Simulation summary

- orthorhombic Ir2 Si1 Zr1 in Cmcm, (001) slab, thickness t = 6.9 Å: vdW-DF DOS within ~0.2 eV of EF 0.767 states/eV per atom
- orthorhombic Bi1 Cu3 Se4 in Pmn21, (110) slab, thickness t = 10.4 Å: LDA DOS within ~0.2 eV of EF 0.698 states/eV per atom